Simulation summary

| Formula | Space group | Case | Method | Result |
|---|---|---|---|---|
| Cd6ZnSe7 | R3m | - | HSE06 | lowest optical phonon at the zone centre (negative if imaginary) 20.25 cm⁻¹ |
| Al2S2Se | Cc | - | r²SCAN | lowest optical phonon at the zone centre (negative if imaginary) 76.50 cm⁻¹; mean electronic relative permittivity 4.693; long-wavelength refractive index (mean over directions) 2.166 |
| ScFeGa5 | P4/mmm | - | HSE06 | lowest optical phonon at the zone centre (negative if imaginary) 96.31 cm⁻¹ |
| GeSiC2 | P-6m2 | +1% uniaxial strain along [11-20], other dimensions held | r2SCAN+D3(BJ) | lowest optical phonon at the zone centre (negative if imaginary) 40.95 cm⁻¹ |
| Mg7ZnO8 | Pmmm | - | GGA-PBEsol | lowest optical phonon at the zone centre (negative if imaginary) 138.6 cm⁻¹; mean lattice thermal conductivity at 300 K 20.33 W/(m K); mean lattice thermal conductivity at 300 K with a single isotope of each element 21.28 W/(m K) |
| Hf6O | P-31m | - | PET-OMAD-S (machine-learned potential) | lowest optical phonon at the zone centre (negative if imaginary) 86.80 cm⁻¹ |
| ZrTiNb2N2 | Pm | - | GGA-PBEsol | lowest optical phonon at the zone centre (negative if imaginary) 148.8 cm⁻¹; electron-phonon coupling constant λ 0.296; electrons' mean free path at 300 K 6.269 nm |
| Al2In3P4Sb | R3m | - | r²SCAN | lowest optical phonon at the zone centre (negative if imaginary) 30.66 cm⁻¹ |